{"formula": "H2O2-induced oxidation in water of the In–P linkage in an In(OH)2(H2O)–PH2 cluster representing InP", "case": "4 further explicit waters, etchant at 1 mol/L, a second alternative to the lowest path found, multistep oxidation", "xc": "ωB97M-V/SMD//B3LYP-D4", "remark": "this method missed its lab check; probably too high, as this functional overestimates saddles with a long O-O bond; the metal has fewer neighbors than in many solids, so may react far more easily than its film; the metal may hold too few waters; ωB97M-V's barriers on metals are below measured ones", "ΔG‡ at 25 °C (maximum rise in G from the reactants or any prior minimum) [kJ mol⁻¹]": 132.3}
{"formula": "wet-etch reaction in which liquid water breaks the Si-Si bond of silicon modeled as a SiF3-SiH2F cluster", "case": "3 further explicit waters, in pure water, associative path", "xc": "r²SCAN-D4/SMD//B3LYP-D4", "remark": "this method missed its lab check", "ΔG‡ at 25 °C (maximum rise in G from the reactants or any prior minimum) [kJ mol⁻¹]": 83.6, "log10 of the Eyring rate constant per bond (s⁻¹) in pure water at 25 °C": -1.9}
{"formula": "aqueous Si-O scission with the HF/H3O⁺ pair as the etchant (Si(OH)3-OSi(OSiH3)3 cluster for SiO2)", "case": "3 further explicit waters, etchant at 1 mol/L, its parts already together, associative path", "xc": "ωB97M-V/SMD//B3LYP-D4", "remark": "this method missed its lab check", "ΔG‡ at 25 °C (maximum rise in G from the reactants or any prior minimum) [kJ mol⁻¹]": 62.3, "log10 of the Eyring rate constant per bond (s⁻¹) at 25 °C and 1 M preassociated etchant": 1.9}
{"formula": "splitting of the Si–Si bond of the Si model cluster SiH3-SiH3 on reaction with the HF2⁻ anion under aqueous conditions", "case": "4 further explicit waters, etchant at 1 mol/L, associative path", "xc": "PBE0-D3(BJ)/SMD//B3LYP-D4", "remark": "this method missed its lab check", "ΔG‡ at 25 °C (maximum rise in G from the reactants or any prior minimum) [kJ mol⁻¹]": 97.9, "log10(k_Eyring/s⁻¹) per bond at 25 °C with 1 mol/L etchant": -4.4}
{"formula": "the aqueous cleavage of the Hf-O bond of Hf(OH)3-OY(OH)2(H2O) (a cluster model of doped or mixed HfO2) by H2O2 (keeping its O-O bond)", "case": "3 further explicit waters, etchant at 1 mol/L, a path on which the metal first binds the new group", "xc": "PBE0-D3(BJ)/SMD//B3LYP-D4", "remark": "this method missed its lab check; the metal has fewer neighbors than in many solids, so may react far more easily than its film; the metal may hold too few waters; ωB97M-V's barriers on metals are below measured ones; forms with a further bridge, which can be much lower, were left out", "ΔG‡ at 25 °C (maximum rise in G from the reactants or any prior minimum) [kJ mol⁻¹]": 60.7, "log10(k_Eyring/s⁻¹) per bond at 25 °C with 1 mol/L etchant": 2.2}
{"formula": "the aqueous cleavage of the Ti-N bond of Ti(OOH)(OH)2-NHTi(OH)3 (a cluster model of titanium nitride in peroxide) by F⁻", "case": "3 further explicit waters, etchant at 1 mol/L, a path on which the metal first binds the new group", "xc": "PBE0-D3(BJ)/SMD//B3LYP-D4", "remark": "this method missed its lab check; the metal has fewer neighbors than in many solids, so may react far more easily than its film; the metal may hold too few waters; ωB97M-V's barriers on metals are below measured ones; forms with a further bridge, which can be much lower, were left out", "ΔG‡ at 25 °C (maximum rise in G from the reactants or any prior minimum) [kJ mol⁻¹]": 41.1, "log10(k_Eyring/s⁻¹) per bond at 25 °C with 1 mol/L etchant": 5.6}
{"formula": "the aqueous cleavage of the Hf-O bond of Hf(OH)F2-OHf(OH)3 (a cluster model of HfO2) by water", "case": "3 further explicit waters, in pure water, hydrolysis", "xc": "ωB97M-V/C-PCM//B3LYP-D4", "remark": "this method missed its lab check; the metal has fewer neighbors than in many solids, so may react far more easily than its film; the metal may hold too few waters; ωB97M-V's barriers on metals are below measured ones; forms with a further bridge, which can be much lower, were left out", "ΔG‡ at 25 °C (maximum rise in G from the reactants or any prior minimum) [kJ mol⁻¹]": 73.1, "log10 of the Eyring rate constant per bond (s⁻¹) in pure water at 25 °C": 0.0}
{"formula": "the aqueous oxidation of the Si-H bond of SiH(GeH3)(OH)-H (a cluster model of SiGe) by HO2⁻", "case": "3 further explicit waters, etchant at 1 mol/L, multistep oxidation", "xc": "PBE0-D3(BJ)/SMD//B3LYP-D4", "remark": "this method missed its lab check", "ΔG‡ at 25 °C (maximum rise in G from the reactants or any prior minimum) [kJ mol⁻¹]": 53.5, "log10(k_Eyring/s⁻¹) per bond at 25 °C with 1 mol/L etchant": 3.4}
{"formula": "reaction of HF with In(OH)2(H2O)–NHIn(OH)2(H2O) (model compound for InN) that cleaves the In–N linkage in aqueous solution", "case": "3 further explicit waters, etchant at 1 mol/L, a path on which the metal first binds the new group", "xc": "ωB97M-V/SMD//B3LYP-D4", "remark": "this method missed its lab check; the metal has fewer neighbors than in many solids, so may react far more easily than its film; the metal may hold too few waters; ωB97M-V's barriers on metals are below measured ones; forms with a further bridge, which can be much lower, were left out", "ΔG‡ at 25 °C (maximum rise in G from the reactants or any prior minimum) [kJ mol⁻¹]": 58.1, "log10(k_Eyring/s⁻¹) per bond at 25 °C with 1 mol/L etchant": 2.6}
{"formula": "aqueous-phase reaction of F⁻ with SiH(SiH3)2-SiH3 (Si cluster model) that breaks the Si-Si bond", "case": "4 further explicit waters, etchant at 1 mol/L, an alternative to the lowest path found, associative path", "xc": "PBE0-D3(BJ)/SMD//B3LYP-D4", "remark": "this method missed its lab check", "ΔG‡ at 25 °C (maximum rise in G from the reactants or any prior minimum) [kJ mol⁻¹]": 125.5}
{"formula": "Si–N bond cleavage in Si(OH)3-N(CH3)SiH3 (a cluster model of SiCN) by HF2⁻ in aqueous solution", "case": "3 further explicit waters, etchant at 1 mol/L, associative path", "xc": "ωB97M-V/C-PCM//B3LYP-D4", "remark": "this method missed its lab check; ωB97M-V's Si-N barriers are far below those from measured etch rates", "ΔG‡ at 25 °C (maximum rise in G from the reactants or any prior minimum) [kJ mol⁻¹]": 56.6, "log10(k_Eyring/s⁻¹) per bond at 25 °C with 1 mol/L etchant": 2.9}
{"formula": "the aqueous cleavage of the Hf-O bond of Hf(OH)3-OHf(OH)3 (a cluster model of HfO2) by F⁻", "case": "2 further explicit waters, etchant at 1 mol/L, an alternative to the lowest path found, a path on which the metal first binds the new group", "xc": "LC-ωPBE-D3(BJ)/SMD//B3LYP-D4", "remark": "this method missed its lab check; the metal has fewer neighbors than in many solids, so may react far more easily than its film; the metal may hold too few waters; ωB97M-V's barriers on metals are below measured ones; forms with a further bridge, which can be much lower, were left out", "ΔG‡ at 25 °C (maximum rise in G from the reactants or any prior minimum) [kJ mol⁻¹]": 55.2}
{"formula": "Sn–N bond scission by H3PO4(aq) in the SnF3-NHSn(OH)3 cluster model of an oxidized Sn nitride surface", "case": "3 further explicit waters, etchant at 1 mol/L, a path on which the metal first binds the new group", "xc": "PBE0-D3(BJ)/SMD//B3LYP-D4", "remark": "this method missed its lab check; the metal has fewer neighbors than in many solids, so may react far more easily than its film; the metal may hold too few waters; ωB97M-V's barriers on metals are below measured ones; forms with a further bridge, which can be much lower, were left out", "ΔG‡ at 25 °C (maximum rise in G from the reactants or any prior minimum) [kJ mol⁻¹]": 99.3, "log10(k_Eyring/s⁻¹) per bond at 25 °C with 1 mol/L etchant": -4.6}
{"formula": "aqueous reaction of the HF2⁻ anion with Zn(OH)(H2O)2-OIn(OH)2(H2O) (a model cluster for oxides of In, Ga, Zn or Sn, including IGZO and ITO) that breaks the Zn-O bond", "case": "3 further explicit waters, etchant at 1 mol/L, a path on which the metal first binds the new group", "xc": "r²SCAN-D4/SMD//B3LYP-D4", "remark": "this method missed its lab check; the metal has fewer neighbors than in many solids, so may react far more easily than its film; the metal may hold too few waters; ωB97M-V's barriers on metals are below measured ones; forms with a further bridge, which can be much lower, were left out", "Gibbs free energy of activation ΔG‡ at 25 °C for the greatest climb from the reactants or any previously reached minimum (whether or not on the path) [kJ mol⁻¹]": 28.6, "log10(k_Eyring/s⁻¹) per bond at 25 °C with 1 mol/L etchant": 7.8}
{"formula": "the aqueous oxidation of the Si-Si bond of Si(OH)3-Si(OH)3 (a cluster model of silicon) by HO2⁻", "case": "3 further explicit waters, etchant at 1 mol/L, an alternative to the lowest path found, multistep oxidation", "xc": "ωB97M-V/C-PCM//B3LYP-D4", "remark": "this method missed its lab check", "ΔG‡ at 25 °C (maximum rise in G from the reactants or any prior minimum) [kJ mol⁻¹]": 28.2}
{"formula": "the aqueous cleavage of the Si-O bond of Si(CH3)(OH)2-OSi(OH)3 (a cluster model of a low-k organosilicate) by HF with HCl", "case": "3 further explicit waters, etchant at 1 mol/L, its parts already together, associative path", "xc": "LC-ωPBE-D3(BJ)/SMD//B3LYP-D4", "remark": "this method missed its lab check", "ΔG‡ at 25 °C (maximum rise in G from the reactants or any prior minimum) [kJ mol⁻¹]": 48.5, "log10 of the Eyring rate constant per bond (s⁻¹) at 25 °C and 1 M preassociated etchant": 4.3}
{"formula": "the aqueous cleavage of the Si-N bond of Si(OH)F2-NHSiH3 (a cluster model of silicon nitride) by HO2⁻ (keeping its O-O bond)", "case": "3 further explicit waters, etchant at 1 mol/L, associative path", "xc": "ωB97M-V/C-PCM//B3LYP-D4", "remark": "this method missed its lab check; a deeper minimum may come first, from which it would be higher; ωB97M-V's Si-N barriers are far below those from measured etch rates", "ΔG‡ at 25 °C (maximum rise in G from the reactants or any prior minimum) [kJ mol⁻¹]": 44.3, "log10(k_Eyring/s⁻¹) per bond at 25 °C with 1 mol/L etchant": 5.0}
{"formula": "water attack on cluster-modeled SiO2 (SiF3-OSi(OH)3) with Si-O bond rupture in aqueous solution", "case": "2 further explicit waters, in pure water, associative path", "xc": "r²SCAN-D4/SMD//B3LYP-D4", "remark": "this method missed its lab check", "ΔG‡ at 25 °C (maximum rise in G from the reactants or any prior minimum) [kJ mol⁻¹]": 28.9, "log10 of the Eyring rate constant per bond (s⁻¹) in pure water at 25 °C": 7.7}
{"formula": "Si–N bond rupture upon H3PO4 attack on the silicon nitride model compound Si(OH)3-NHSiH3 in aqueous media", "case": "6 further explicit waters, etchant at 1 mol/L, associative path", "xc": "ωB97M-V/SMD//B3LYP-D4", "remark": "this method missed its lab check; ωB97M-V's Si-N barriers are far below those from measured etch rates", "ΔG‡ at 25 °C (maximum rise in G from the reactants or any prior minimum) [kJ mol⁻¹]": 36.5, "log10(k_Eyring/s⁻¹) per bond at 25 °C with 1 mol/L etchant": 6.4, "log10 of the dilute-limit bimolecular TST rate constant per bond in M⁻¹ s⁻¹ at 25 °C": 6.4}
{"formula": "the aqueous oxidation of the Ge-Si bond of GeH2(OH)-SiH3 (a cluster model of SiGe) by H2SO5", "case": "3 further explicit waters, etchant at 1 mol/L, its parts already together, multistep oxidation", "xc": "ωB97M-V/C-PCM//B3LYP-D4", "remark": "this method missed its lab check; ωB97M-V's barriers for Ge and SiGe are far above those from measured etch rates", "ΔG‡ at 25 °C (maximum rise in G from the reactants or any prior minimum) [kJ mol⁻¹]": 82.5, "log10 of the Eyring rate constant per bond (s⁻¹) at 25 °C and 1 M preassociated etchant": -1.7}
{"formula": "aqueous cleavage of the Si-O bond of Si(CH3)2-O in the ring Si(CH3)2O(SiH2O) (a cluster model of a low-k organosilicate) by HF with H3O⁺", "case": "3 further explicit waters, etchant at 1 mol/L, its parts already together, associative path", "xc": "ωB97M-V/C-PCM//B3LYP-D4", "remark": "this method missed its lab check", "ΔG‡ at 25 °C (maximum rise in G from the reactants or any prior minimum) [kJ mol⁻¹]": 56.5, "log10 of the Eyring rate constant per bond (s⁻¹) at 25 °C and 1 M preassociated etchant": 2.9}
{"formula": "Si–Ge bond cleavage in SiH2(OH)-Ge(SiH3)3 (a cluster model of SiGe) by F⁻ in aqueous solution", "case": "3 further explicit waters, etchant at 1 mol/L, associative path", "xc": "ωB97M-V/SMD//B3LYP-D4", "remark": "this method missed its lab check; ωB97M-V's barriers for Ge and SiGe are far above those from measured etch rates", "ΔG‡ at 25 °C (maximum rise in G from the reactants or any prior minimum) [kJ mol⁻¹]": 32.8, "log10(k_Eyring/s⁻¹) per bond at 25 °C with 1 mol/L etchant": 7.0, "log10 of the dilute-limit bimolecular TST rate constant per bond in M⁻¹ s⁻¹ at 25 °C": 7.0}
{"formula": "aqueous oxidation of the SiF2-Si back bond at an edge site of an H-capped Si10 cluster modelling silicon (100), by H2O2 with F⁻", "case": "3 further explicit waters, etchant at 1 mol/L, its parts already together, an alternative to the lowest path found, multistep oxidation", "xc": "ωB97M-V/C-PCM//B3LYP-D4", "remark": "this method missed its lab check; the vibrations don't confirm a saddle", "ΔG‡ at 25 °C (maximum rise in G from the reactants or any prior minimum) [kJ mol⁻¹]": 71.4}
{"formula": "aqueous-phase H3PO4 attack that cleaves the Ti–O bond of the Ti-silicate model cluster Ti(OH)3-OSi(OH)3", "case": "3 further explicit waters, etchant at 1 mol/L, a path on which the metal first binds the new group", "xc": "ωB97M-V/SMD//B3LYP-D4", "remark": "this method missed its lab check; the metal has fewer neighbors than in many solids, so may react far more easily than its film; the metal may hold too few waters; ωB97M-V's barriers on metals are below measured ones; forms with a further bridge, which can be much lower, were left out", "ΔG‡ at 25 °C (maximum rise in G from the reactants or any prior minimum) [kJ mol⁻¹]": 44.9, "log10(k_Eyring/s⁻¹) per bond at 25 °C with 1 mol/L etchant": 4.9}
{"formula": "aqueous oxidation of the Ge-Si bond in GeH(SiH3)(OH)-SiH3, a cluster model of SiGe, by peracetic acid with HF", "case": "3 further explicit waters, etchant at 1 mol/L, its parts already together, multistep oxidation", "xc": "ωB97M-V/SMD//B3LYP-D4", "remark": "this method missed its lab check; ωB97M-V's barriers for Ge and SiGe are far above those from measured etch rates", "ΔG‡ at 25 °C (maximum rise in G from the reactants or any prior minimum) [kJ mol⁻¹]": 81.1, "log10 of the Eyring rate constant per bond (s⁻¹) at 25 °C and 1 M preassociated etchant": -1.4}
{"formula": "Mo–O bond cleavage in MoO2(OH)-OMoO2OH (a cluster model of MoO3) by HF2⁻ in aqueous solution", "case": "1 further explicit water, etchant at 1 mol/L, a path on which the metal first binds the new group", "xc": "LC-ωPBE-D3(BJ)/SMD//B3LYP-D4", "remark": "this method missed its lab check; the metal has fewer neighbors than in many solids, so may react far more easily than its film; the metal may hold too few waters; with so few waters the barrier may be far off; ωB97M-V's barriers on metals are below measured ones; forms with a further bridge, which can be much lower, were left out", "ΔG‡ at 25 °C (maximum rise in G from the reactants or any prior minimum) [kJ mol⁻¹]": 30.4, "log10(k_Eyring/s⁻¹) per bond at 25 °C with 1 mol/L etchant": 7.5}
{"formula": "B-O bond-breaking reaction in wet etching of borosilicate glass (modeled as a B(OH)2-OSi(OH)3 cluster) by aqueous HF", "case": "4 further explicit waters, etchant at 1 mol/L, associative path", "xc": "LC-ωPBE-D3(BJ)/SMD//B3LYP-D4", "remark": "this method missed its lab check", "ΔG‡ at 25 °C (maximum rise in G from the reactants or any prior minimum) [kJ mol⁻¹]": 53.4, "log10(k_Eyring/s⁻¹) per bond at 25 °C with 1 mol/L etchant": 3.4}
{"formula": "reaction of the SiGe model cluster GeH(SiH3)(OH)-SiH3 with HF2⁻ and NH4⁺ in water that breaks the Ge–Si bond", "case": "3 further explicit waters, etchant at 1 mol/L, its parts already together, an alternative to the lowest path found, direct path with no adduct", "xc": "ωB97M-V/C-PCM//B3LYP-D4", "remark": "this method missed its lab check; ωB97M-V's barriers for Ge and SiGe are far above those from measured etch rates", "ΔG‡ at 25 °C (maximum rise in G from the reactants or any prior minimum) [kJ mol⁻¹]": 155.0}
{"formula": "aqueous cleavage of the Si-H bond of SiH(CH3)2-H (a cluster model of hydrogen-rich SiC or SiCO) by F⁻", "case": "3 further explicit waters, etchant at 1 mol/L, associative path", "xc": "ωB97M-V/SMD//B3LYP-D4", "remark": "this method missed its lab check", "ΔG‡ at 25 °C (maximum rise in G from the reactants or any prior minimum) [kJ mol⁻¹]": 100.9, "log10(k_Eyring/s⁻¹) per bond at 25 °C with 1 mol/L etchant": -4.9, "log10 of the dilute-limit bimolecular TST rate constant per bond in M⁻¹ s⁻¹ at 25 °C": -4.9}
{"formula": "hydrolytic cleavage of the germanium–oxygen bond of the GeO2 model compound Ge(OH)3-OGe(OH)3 by H3O⁺ in aqueous acid", "case": "2 further explicit waters, etchant at 1 mol/L, associative path", "xc": "ωB97M-V/SMD//B3LYP-D4", "remark": "this method missed its lab check; probably too high, as the hydronium must stay beside the bond", "ΔG‡ at 25 °C (maximum rise in G from the reactants or any prior minimum) [kJ mol⁻¹]": 40.4, "log10(k_Eyring/s⁻¹) per bond at 25 °C with 1 mol/L etchant": 5.7, "log10 of the dilute-limit bimolecular TST rate constant per bond in M⁻¹ s⁻¹ at 25 °C": 5.7}
{"formula": "aqueous cleavage of the Ge-Si bond of Ge(OH)2-Si on an edge of a ten-atom cage cut from silicon and capped with H, as on a (100) face, with Si elsewhere (a cluster model of SiGe) by OH⁻", "case": "3 further explicit waters, etchant at 1 mol/L, associative path", "xc": "ωB97M-V/C-PCM//B3LYP-D4", "remark": "this method missed its lab check; ωB97M-V's barriers for Ge and SiGe are far above those from measured etch rates", "ΔG‡ at 25 °C (maximum rise in G from the reactants or any prior minimum) [kJ mol⁻¹]": 60.5, "log10(k_Eyring/s⁻¹) per bond at 25 °C with 1 mol/L etchant": 2.2}
{"formula": "aqueous cleavage of the Ti-N bond of Ti(OOH)(OH)2-NHTi(OH)3 (a cluster model of titanium nitride in peroxide) by acid hydrolysis with H3O⁺", "case": "3 further explicit waters, etchant at 1 mol/L, hydrolysis", "xc": "PBE0-D3(BJ)/SMD//B3LYP-D4", "remark": "this method missed its lab check; the metal has fewer neighbors than in many solids, so may react far more easily than its film; the metal may hold too few waters; ωB97M-V's barriers on metals are below measured ones; forms with a further bridge, which can be much lower, were left out", "ΔG‡ at 25 °C (maximum rise in G from the reactants or any prior minimum) [kJ mol⁻¹]": 21.7, "log10(k_Eyring/s⁻¹) per bond at 25 °C with 1 mol/L etchant": 9.0}